ordered In0.25Ga0.75P (space group P-4m2) by MACE-MPA-0 (machine-learned potential) => formation energy from the elements -0.37 eV atom⁻¹
Cd2Mg2CsAs3 (space group P-4m2) by WC => formation energy from the elements -0.47 eV atom⁻¹
Ga2Pt4ZrMg (space group Amm2) by MACE-MPA-0 (machine-learned potential) => formation energy from the elements -0.82 eV atom⁻¹
MoBi2O6 (space group I-42m) by DFT (PBEsol) => formation energy from the elements -1.61 eV atom⁻¹
ReU3O12 (space group Im-3m) by hybrid DFT (HSE06) (remark: doubtful: it includes the strain energy of another functional's geometry) => formation energy from the elements -2.71 eV atom⁻¹
Co7LuCa2P3 (space group I-4m2) by DFT (r2SCAN) (remark: doubtful: the cell isn't fully relaxed) => formation energy from the elements -0.38 eV atom⁻¹
ordered AlAs0.4Sb0.6 (space group R3m) by vdW-DF-cx => formation energy from the elements -0.24 eV atom⁻¹
C46H44N6O2 (space group P-1) by SevenNet-0+D3(BJ) (machine-learned potential) => formation energy from the elements -0.10 eV atom⁻¹
PtHf8 (space group I4/mmm) by SCAN+rVV10 (remark: doubtful: it includes the strain energy of another functional's geometry) => formation energy from the elements -0.17 eV atom⁻¹
HfNbSe3Te (space group P3m1) by rVV10 => formation energy from the elements -0.91 eV atom⁻¹
C8H18N2Te4 (space group C2/m) by DFT (PBEsol) (remark: doubtful: it includes the strain energy of another functional's geometry) => formation energy from the elements -0.01 eV atom⁻¹
BiSb3S3Te3 (space group Pm) by HSE06+D3(BJ) (remark: doubtful: it includes the strain energy of another functional's geometry) => formation energy from the elements -0.20 eV atom⁻¹
TiCrMo2N4 (space group P-3m1) by BLYP => formation energy from the elements -0.86 eV atom⁻¹
CrV2C2 (space group Cmc21) by MS-B86bl (remark: doubtful: it includes the strain energy of another functional's geometry) => formation energy from the elements -0.33 eV atom⁻¹
PtGe7SeTe7 (space group Cm) by PET-OMat-S (machine-learned potential) => formation energy from the elements -0.10 eV atom⁻¹
In3CuP2Te2 (space group P-4m2) by DFT (r2SCAN) => formation energy from the elements -0.36 eV atom⁻¹
MoNiMn2O6 (space group R3) by DFT (PBEsol) (remark: doubtful) => formation energy from the elements -1.55 eV atom⁻¹
Sc5SeP4 (space group R-3m) by AM05 (remark: doubtful: it includes the strain energy of another functional's geometry) => formation energy from the elements -1.57 eV atom⁻¹
LuGaO3 (space group Cmcm) by AM05 (remark: doubtful: it includes the strain energy of another functional's geometry) => formation energy from the elements -2.80 eV atom⁻¹
Na4Y2ScInSe8 (space group C2/m) by hybrid DFT (HSE06) (remark: doubtful: it includes the strain energy of another functional's geometry) => formation energy from the elements -1.64 eV atom⁻¹
Al3Cu2Rh (space group P-3m1) by optB86b-vdW => formation energy from the elements -0.51 eV atom⁻¹
Hf2TiLiO6 (space group I4/m) by MS2 (remark: doubtful: it includes the strain energy of another functional's geometry) => formation energy from the elements -2.79 eV atom⁻¹
Sc6Sn2C (space group P-3m1) by DFT (r2SCAN) => formation energy from the elements -0.69 eV atom⁻¹
ordered Cd0.6Mg0.4Se0.6Te0.2S0.2 (space group Cm) by hybrid DFT (HSE06) => formation energy from the elements -0.97 eV atom⁻¹
Bi3InS6 (space group R3m) by DFT (LDA) => formation energy from the elements -0.56 eV atom⁻¹
Ge2Si3C2 (space group R3m) by N12 (remark: doubtful: it includes the strain energy of another functional's geometry) => formation energy from the elements 0.40 eV atom⁻¹
Mn2K2STeSe (space group Cm) by DFT (r2SCAN) (remark: doubtful: it includes the strain energy of another functional's geometry) => formation energy from the elements -1.12 eV atom⁻¹
BiInCs2I6 (space group R3) by hybrid DFT (HSE06) => formation energy from the elements -1.10 eV atom⁻¹
ordered Al1.5Ga0.5S2Te (space group Cm) by DFT (LDA) (remark: doubtful: it includes the strain energy of another functional's geometry) => formation energy from the elements -0.78 eV atom⁻¹
Be3CdS3Te (space group R3m) by DFT (PBEsol) => formation energy from the elements -0.67 eV atom⁻¹
ordered PbSe0.6Te0.4 (space group R-3m) by DFT (r2SCAN) => formation energy from the elements -0.61 eV atom⁻¹
ZrTi5MoN7 (space group R3m) by DFT (LDA) (remark: doubtful: it includes the strain energy of another functional's geometry) => formation energy from the elements -2.16 eV atom⁻¹